Calculated properties

At the HISS level, a pair made of a P-on-Ge substitution and a Si-site vacancy in zinc blende GeSi (an ordered alloy, net spin 1 μB at charge 0 and 2 μB at charge -1) (remark: the spin is unsure; such values missed their lab check) shows a vertical emission energy if radiative (electron capture at charge 0) of 0.53 eV, a vertical photoionization energy (electron release from charge -1) of 0.86 eV, a vertical emission energy if radiative (hole capture at charge -1) of 0.49 eV and a vertical photoionization energy (hole release from charge 0) of 0.82 eV.

According to optB88-vdW on rev-vdW-DF2 geometries, an ordered monolayer of the carboxylic acid C12H25NO2 (R-COOH → RCOO* + ½ H2, R = 11-aminoundecyl) on clean NiAl(110) surface (remark: not checked against measurements; a small difference, which magnifies errors) has a reaction energy per added molecule (on going from 3.46 to 4.33 per nm², negative if favourable) of -3.6 eV.

According to r2SCAN+rVV10, the etch step (*Si)2SiCl2 + HCl(g) → (*Si)SiCl3 + *SiH (HCl breaking the Si-Si back bond; once the site has reacted with 1 HCl) on Si(100)-(2×1), with one H on each dimer atom (1.18 nm² cell) (remark: other bonds change too; the highest saddle is another bond's) has a zero-point correction to the activation barrier (from the adsorbed state) of -0.05 eV and a zero-point correction to the transition-state energy (relative to the separated reactants) of -0.02 eV.

According to PBEsol on r2SCAN geometries, cobalt interstitial in amorphous As2Se3 (mean over cells' lowest sites) (remark: not checked against measurements; a learned potential made the glass; the guest binds to a flaw of the glass in some cells; this method may prefer other sites) has a transition level above valence band (+1/0) of 0.53 eV and a transition level above valence band (0/-1) of 0.69 eV.

According to HSE06 on r2SCAN geometries, an O atom (neighbours Ga at 1.83 Å (which has 4 O), Ga at 1.94 Å (5 O), Ga at 1.95 Å (4 O); 2.88 Å from the defect) at interstitial H (charge -1; as H on metal; nearest metals Ga at 1.6 Å, Zn at 2.5 Å, Zn at 3.0 Å, Zn at 3.1 Å and Zn at 3.2 Å) in amorphous GaZnO_x (Ga/Zn = 2/1) (remark: such values missed their lab check; a learned potential made the glass; usually not the lowest form at this charge) has a quadrupole coupling C_Q of ¹⁷O of 3.91 MHz and a field-gradient asymmetry η of 0.77.

At the r2SCAN molecular dynamics level, the recoil ejection of OH from the surface of (101) face of α-cristobalite SiO2 carrying 2.4 OTMS and 2.4 OH per nm² (kick along the outward normal to the group OH as a whole, which has 1 O-Si bond to the surface and whose O lies 4.38 Å below the highest atom, 1.63 nm² cell at 0 K) (remark: not checked against measurements; the threshold for a recoil of one of its atoms alone could be quite different) shows a threshold recoil energy of 7.21 eV and a ratio of the threshold recoil energy to the frozen-atom removal energy of 1.20.

According to r2SCAN meta-GGA, heavily doped InP (F-43m) with 3.12% substitution of In by Hg ([Hg] = 6.1×10²⁰ cm⁻³) (periodic array of neutral dopants, at the undoped r2SCAN+rVV10 lattice, site symmetry -43m) (remark: not checked against measurements) has a mean nearest-neighbor distance of Hg of 2.549 Å, a displacement of Hg from the lattice site of 0.00 Å and a mean nearest-neighbor distance of the replaced atom in the undoped host of 2.549 Å.

According to r2SCAN+rVV10//rev-vdW-DF2, the reaction Si2H6* → SiH3SiH2* + H* on Ru/Si-terminated CsCl-type RuSi(110) with 3.1 PF3 per nm² preadsorbed (0.97 nm² cell) (remark: the same calculation in rev-vdW-DF2 missed its lab check on clean surfaces' barriers) has an energy of the transition state relative to the gas-phase reactant of -1.64 eV and an energy of the transition state less that on the clean surface, both relative to the gas of 0.90 eV.